First-principles data

At the PBE+D3(BJ) level, molybdenum rhenium telluride (MoReTe₄) in P-6m2 shows a formation energy of -0.03 eV atom⁻¹.

At the PET-OMat-S (machine-learned potential) level, indium gallium aluminum nitride (InGa₄AlN₆) in Cm shows a formation energy of -0.54 eV atom⁻¹.

According to DFT (LDA), ordered Mg₀.₅Hg₀.₅S in R3m has a formation energy of -0.87 eV atom⁻¹.

At the DFT (LDA) level, sodium silver chloride (NaAgCl₂) in P4/mmm (remark: doubtful: it includes the strain energy of another functional's geometry) shows a formation energy of -1.24 eV atom⁻¹.

At the PET-MAD-S 1.6 (machine-learned potential) level, intermetallic Li₃Pt in Fm-3m shows a formation energy of -0.43 eV atom⁻¹.

According to revPBE, Ta2S5 in I4/mmm (remark: doubtful: it includes the strain energy of another functional's geometry) has a formation energy of -0.50 eV atom⁻¹.

According to r²SCAN+rVV10, ScB₃N₄ in Imm2 has a formation energy of -0.61 eV atom⁻¹.

At the PET-OMAD-S (machine-learned potential) level, YGaAlN3 in Cm shows a formation energy of -1.22 eV atom⁻¹.